Simulation summary

Mg₆Pd₂Zn (P-3m1) by r2SCAN -> interband imaginary permittivity ε″ at 0.5 eV 66, interband imaginary permittivity ε″ at 0.75 eV 43, interband imaginary permittivity ε″ at 1 eV 46, interband imaginary permittivity ε″ at 1.25 eV 21, interband imaginary permittivity ε″ at 1.5 eV 20, interband imaginary permittivity ε″ at 2 eV 18
Ga₂PtSc₈ (C2/m) by r2SCAN -> 4p orbital population per Ga atom (occupied states) 2.9, Ga 4p-band center vs. EF (occupied states) -2.00 eV
Al₈Cr₄Lu (I4/mmm) by r2SCAN -> ⟨μ_spin(Cr)⟩ including induced moments 2.92 μ_B
AcO₆RhTc (P312) by r2SCAN -> basal-plane hole effective mass 6.0 m0, hole effective mass along the c axis 26 m0